With r2SCAN, we obtain for LiCaBi (Pnma) a computed smallest direct gap of 0.929 eV.

With HSE06, we obtain for the Hg2SeTe (010) surface (Pmn2_1, orthorhombic) (film thickness 9.0 Å) a computed smallest direct gap of 1.200 eV.

Calculations on the half-Heusler RhTiSb (110) surface (film thickness 6.4 Å) with HSE06 yield a computed smallest direct gap of 0.454 eV.

With r2SCAN, we obtain for ZnCdS2 (Pmn2_1, orthorhombic) a computed smallest direct gap of 1.984 eV.

With r2SCAN, we obtain for SrRa2Po3 (P-3m1, trigonal) a computed smallest direct gap of 2.075 eV.

Calculations on the Cs2N3Br (100) surface (P4/mbm, tetragonal) (film thickness 9.4 Å) with HSEsol yield a computed smallest direct gap of 4.832 eV.

With PBEsol, we obtain for Mg2STe (I-42d) a computed smallest direct gap of 2.389 eV.

With r²SCAN+rVV10, we obtain for ScLuLa2O6 (P3m1, trigonal) a computed smallest direct gap of 4.173 eV.

With HSEsol, we obtain for HgCdSSe (P3m1, trigonal) a computed smallest direct gap of 0.589 eV.

With HSEsol, we obtain for a nanosheet of 1T-palladium diselenide (number of layers: 1) a computed smallest direct gap of 1.577 eV.

Calculations on the B4PAs2Sb (010) surface (Cm, monoclinic) (film thickness 6.8 Å) with HISS+SOC yield a computed smallest direct gap of 1.891 eV.

Calculations on Cd5SSeTe3 (Cm, monoclinic) with HISS yield a computed smallest direct gap of 1.523 eV and a hole mass (harmonic mean over directions) of 0.421 m_e.